DFT results

With r²SCAN, we obtain for PbGe24Si11O72 in P222 a density of 3.45 g/cm³ and a cohesive energy E_c of 5.33 eV/atom. With rev-vdW-DF2, we obtain for FrCsS in Pnma a density of 5.27 g/cm³ and a ΔE vs. competing phases of 10 meV/atom. With r²SCAN, we obtain for CuAl2-type FeSn2 a density of 8.45 g/cm³, a ΔE vs. competing phases of 124 meV/atom, a cohesive energy E_c of 3.60 eV/atom and a density of states at the Fermi level of 0.18 per eV per atom. With r²SCAN, we obtain for MnAuS2 in P-6m2 a density of 6.82 g/cm³, a ΔE vs. competing phases of 108 meV/atom, a cohesive energy E_c of 3.66 eV/atom and a density of states at the Fermi level of 0.30 per eV per atom. With r²SCAN, we obtain for LiLa4Cu3O4Se4 in P-42m a density of 6.43 g/cm³, a ΔE vs. competing phases of -3 meV/atom and a cohesive energy E_c of 5.50 eV/atom. With r²SCAN, we obtain for Sr4Zn2Ge in Pnma a density of 4.09 g/cm³, a ΔE vs. competing phases of 22 meV/atom, a cohesive energy E_c of 2.37 eV/atom and a density of states at the Fermi level of 0.39 per eV per atom. Calculations on NaNi2CoO4 in Cmmm with r²SCAN+U+rVV10 yield a density of 6.03 g/cm³ and a ΔE vs. competing phases of 4 meV/atom. With r²SCAN, we obtain for CsBa2ReO6 in P2_1/c a density of 6.55 g/cm³, a ΔE vs. competing phases of 19 meV/atom and a cohesive energy E_c of 5.36 eV/atom. With r²SCAN, we obtain for ThCr2Si2-type LaCo2P2 a density of 6.64 g/cm³, a ΔE vs. competing phases of -8 meV/atom, a cohesive energy E_c of 5.04 eV/atom and a density of states at the Fermi level of 0.49 per eV per atom. Calculations on Ac5Sc2Nb3Te5 in I4/mmm with r²SCAN+rVV10 yield a density of 7.59 g/cm³, a ΔE vs. competing phases of 63 meV/atom, a cohesive energy E_c of 5.12 eV/atom and a density of states at the Fermi level of 0.76 per eV per atom. With r²SCAN, we obtain for TaNb5BiTe in Pmm2 a density of 10.89 g/cm³, a ΔE vs. competing phases of 68 meV/atom, a cohesive energy E_c of 5.66 eV/atom and a density of states at the Fermi level of 0.42 per eV per atom. As measured, Rh5Ge3 (Pbam) has a density of 11.6 g/cm³ (orthorhombic, pycnometric). With r²SCAN, we obtain for Rh5Ge3 in Pbam a density of 10.72 g/cm³, a ΔE vs. competing phases of 25 meV/atom, a cohesive energy E_c of 5.33 eV/atom and a density of states at the Fermi level of 0.61 per eV per atom. With r²SCAN, we obtain for MnPaU3N8 in I4mm a density of 11.58 g/cm³, a ΔE vs. competing phases of 36 meV/atom and a cohesive energy E_c of 6.47 eV/atom. Calculations on CoNi9 in P21 with r²SCAN yield a density of 9.18 g/cm³, a ΔE vs. competing phases of 40 meV/atom, a cohesive energy E_c of 4.63 eV/atom and a density of states at the Fermi level of 1.12 per eV per atom. With SCAN, we obtain for Ba6LaO7 in I4/mmm a density of 6.20 g/cm³ and a density of states at the Fermi level of 0.17 per eV per atom. With r²SCAN+rVV10, we obtain for Li2LuYTe4 in P2/m a density of 5.87 g/cm³, a ΔE vs. competing phases of 43 meV/atom and a cohesive energy E_c of 4.23 eV/atom.